{"compound": "K2NaInSb2", "space_group": "Cmce", "system": "neutral In-site vacancy, 24-atom supercell, elemental reference states", "method": "SevenNet-l3i5 (machine-learned potential)", "formation energy [eV]": 1.38}
{"compound": "In2SbBi", "space_group": "I-42d", "system": "neutral In on the Bi site, 32-atom supercell, elemental reference states", "method": "PET-OMat-S (machine-learned potential)", "formation energy [eV]": 0.83}
{"compound": "Sr2CoOsO6", "space_group": "I4/m", "system": "neutral Co-site vacancy, 40-atom supercell, elemental reference states", "method": "BEEF-vdW", "remark": "doubtful: it includes the strain energy of another functional's geometry", "formation energy [eV]": 1.21}
{"compound": "Hf6TiC5N2", "space_group": "Cm", "system": "neutral C vacancy (site 1 of 5), 42-atom cell, from the pure elements", "method": "HSE06", "remark": "doubtful: it includes the strain energy of another functional's geometry", "formation energy [eV]": 1.36}